Computed values

monoclinic MgGeO2 (P21/m, No. 11) / DFT-PBE (remark: doubtful) / electron band mass: 0.88 m₀